| Formula | Case | Theory | Remark | Result |
|---|---|---|---|---|
| SiH3F* → SiH2F* + H* on the Si-terminated CoSi2(111) surface | - | harmonic transition-state theory on optB88-vdW//rev-vdW-DF2 | the same calculation in rev-vdW-DF2 missed its lab check on barriers | log10 kf(200 °C) in s⁻¹ 6.1; log10 kf(300 °C) in s⁻¹ 7.0; log10 kf(400 °C) in s⁻¹ 7.7; log10 of the site-normalized backward rate constant in s⁻¹ at unit coverages, 300 °C 0.9; log10 of the reactive sticking probability at 300 °C -5.3 |
| surface reaction SiH3F_ads → SiH3_ads + F_ads on C54-type TiSi2(131) terminated by both Si and Ti atoms (axis convention a < b < c) | - | harmonic transition-state theory on rev-vdW-DF2 | this method missed its lab check on barriers | log10 kf(200 °C) in s⁻¹ 10.4; log10 kf(300 °C) in s⁻¹ 10.8; log10 kf(400 °C) in s⁻¹ 11.1; log10 of the site-normalized backward rate constant in s⁻¹ at unit coverages, 300 °C 1.4; log10 of the reactive sticking probability at 300 °C 0.0 |
| elementary step HCOO* + * → CO2* + H* on Mo(321) | - | harmonic transition-state theory on rev-vdW-DF2 | this method missed its lab check on barriers | log10 kf(200 °C) in s⁻¹ 6.3; log10 kf(300 °C) in s⁻¹ 7.4; log10 kf(400 °C) in s⁻¹ 8.2; log10 of the site-normalized backward rate constant in s⁻¹ at unit coverages, 300 °C 2.8 |
| CH* + O* → OH* + C* on the Ru(0001) surface | - | harmonic transition-state theory on r²SCAN+rVV10//rev-vdW-DF2 | the same calculation in rev-vdW-DF2 missed its lab check on barriers | log10 of the forward rate constant in site⁻¹ s⁻¹ at 200 °C and unit coverages -7.0; log10 of the forward rate constant in site⁻¹ s⁻¹ at 300 °C and unit coverages -3.4; log10 of the forward rate constant in site⁻¹ s⁻¹ at 400 °C and unit coverages -0.9; log10 of the site-normalized backward rate constant in s⁻¹ at unit coverages, 300 °C 3.0 |
| surface reaction SiF3CH3_ads → CH3_ads + SiF3_ads over W(110) | - | harmonic transition-state theory on RPBE//rev-vdW-DF2 | DFT didn't follow the whole path; the reactant is unbound in this method, so this means little | log10 kf(200 °C) in s⁻¹ 0.4; log10 kf(300 °C) in s⁻¹ 2.1; log10 kf(400 °C) in s⁻¹ 3.4 |
| C2H2* → CHC* + H* step on the Si-terminated PtSi(011) slab (axes b < a < c) | - | harmonic transition-state theory on optB88-vdW//rev-vdW-DF2 | the same calculation in rev-vdW-DF2 missed its lab check on barriers | log10 kf(200 °C) in s⁻¹ -7.5; log10 kf(300 °C) in s⁻¹ -3.6; log10 kf(400 °C) in s⁻¹ -0.9; log10 of the site-normalized backward rate constant in s⁻¹ at unit coverages, 300 °C -0.7; log10 of the reactive sticking probability at 300 °C -1.3 |
| CH2NC* dissociation to CHNC* + H* on Ni-terminated δ-Ni2Si(100) (cell axes ordered b < a < c) | - | harmonic transition-state theory on r²SCAN+rVV10//rev-vdW-DF2 | the same calculation in rev-vdW-DF2 missed its lab check on barriers | log10 kf(200 °C) in s⁻¹ 5.1; log10 kf(300 °C) in s⁻¹ 6.4; log10 kf(400 °C) in s⁻¹ 7.3; log10 of the site-normalized backward rate constant in s⁻¹ at unit coverages, 300 °C 10.4 |
| elementary step SiF3N(CH3)2* + * → SiF2N(CH3)2* + F* on tetragonal WSi2(112) with Si termination | - | harmonic transition-state theory on optB88-vdW//rev-vdW-DF2 | the same calculation in rev-vdW-DF2 missed its lab check on barriers; the saddle has no imaginary mode on a rigid slab | log10 kf(200 °C) in s⁻¹ 6.2; log10 kf(300 °C) in s⁻¹ 7.2; log10 kf(400 °C) in s⁻¹ 7.9; log10 of the site-normalized backward rate constant in s⁻¹ at unit coverages, 300 °C -2.0; log10 of the reactive sticking probability at 300 °C -3.6 |
| decomposition of surface-bound CH3CH to surface-bound CH3 and CH on silicon-terminated NiSi2(111) | - | harmonic transition-state theory on rev-vdW-DF2 | this method missed its lab check on barriers | log10 kf(200 °C) in s⁻¹ -7.9; log10 kf(300 °C) in s⁻¹ -4.2; log10 kf(400 °C) in s⁻¹ -1.6; log10 of the site-normalized backward rate constant in s⁻¹ at unit coverages, 300 °C -5.5 |
| dissociation of surface-bound cyclo[CH(CH2CH3)CH2CH2CH2CH2] into cyclo[C(CH2CH3)CH2CH2CH2CH2]* and H* on RuAl(100) terminated by Al | - | harmonic transition-state theory on optB88-vdW//rev-vdW-DF2 | the same calculation in rev-vdW-DF2 missed its lab check on barriers | log10 kf(200 °C) in s⁻¹ -4.4; log10 kf(300 °C) in s⁻¹ -1.6; log10 kf(400 °C) in s⁻¹ 0.5; log10 of the site-normalized backward rate constant in s⁻¹ at unit coverages, 300 °C -0.2; log10 of the reactive sticking probability at 300 °C -12.6 |
| reaction AlH2(acac)* → AlH(acac)* + H* on Cu(111) | acac: acetylacetonate | harmonic transition-state theory on rev-vdW-DF2 | this method missed its lab check on barriers; the saddle is mainly another motion than the bond's breaking; further bonds break past the saddle | log10 kf(200 °C) in s⁻¹ 12.1; log10 kf(300 °C) in s⁻¹ 12.4; log10 kf(400 °C) in s⁻¹ 12.6; log10 of the site-normalized backward rate constant in s⁻¹ at unit coverages, 300 °C 10.2; log10 of the reactive sticking probability at 300 °C 0.0 |
| elementary step CH3CHC(O)CHCHCHC* + * → CH3CHC(O)CCHCHC* + H* on Ir(111) | - | harmonic transition-state theory on optB88-vdW//rev-vdW-DF2 | the same calculation in rev-vdW-DF2 missed its lab check on barriers | log10 kf(200 °C) in s⁻¹ 5.5; log10 kf(300 °C) in s⁻¹ 6.9; log10 kf(400 °C) in s⁻¹ 7.8; log10 of the site-normalized backward rate constant in s⁻¹ at unit coverages, 300 °C 7.0 |
| the reaction CH3OH* → CH3* + OH* on Si-terminated hexagonal MoSi2(10-11) | - | harmonic transition-state theory on r²SCAN+rVV10//rev-vdW-DF2 | the same calculation in rev-vdW-DF2 missed its lab check on barriers; a structure isn't fully relaxed | log10 kf(200 °C) in s⁻¹ 6.9; log10 kf(300 °C) in s⁻¹ 8.2; log10 kf(400 °C) in s⁻¹ 9.1; log10 of the site-normalized backward rate constant in s⁻¹ at unit coverages, 300 °C -9.6; log10 of the reactive sticking probability at 300 °C -2.3 |
| reaction Cu(CH3N(CH3)CH2CH(CH2)O)(dmap)* → Cu(dmap)* + CH3N(CH3)CH2CH(CH2)O* on Al-terminated θ-CuAl2(001) | dmap: 1-dimethylamino-2-propoxide | harmonic transition-state theory on optB88-vdW//rev-vdW-DF2 | the same calculation in rev-vdW-DF2 missed its lab check on barriers; a bond is so stretched that an adsorbate may be little more than its pieces; the barrier may be too low, as DFT didn't follow the whole path | log10 kf(200 °C) in s⁻¹ 12.2; log10 kf(300 °C) in s⁻¹ 12.3; log10 kf(400 °C) in s⁻¹ 12.3 |
| H elimination from cyclo[CH2CH2CHCHCH]* on Rh(211) to give CpH* + H* | - | harmonic transition-state theory on r²SCAN+rVV10//rev-vdW-DF2 | the same calculation in rev-vdW-DF2 missed its lab check on barriers; the slab's lower magnetic state isn't used | log10 kf(200 °C) in s⁻¹ 11.4; log10 kf(300 °C) in s⁻¹ 11.5; log10 kf(400 °C) in s⁻¹ 11.6; log10 of the site-normalized backward rate constant in s⁻¹ at unit coverages, 300 °C 6.6 |
| surface reaction cyclo[CH(SiH2)CHCHCHCH](ads) → cyclo[CH(SiH)CHCHCHCH](ads) + H(ads) on IrSi(011) (Si termination, b < a < c setting) | - | harmonic transition-state theory on optB88-vdW//rev-vdW-DF2 | the same calculation in rev-vdW-DF2 missed its lab check on barriers | log10 kf(200 °C) in s⁻¹ 11.4; log10 kf(300 °C) in s⁻¹ 11.8; log10 kf(400 °C) in s⁻¹ 12.0; log10 of the site-normalized backward rate constant in s⁻¹ at unit coverages, 300 °C 11.4 |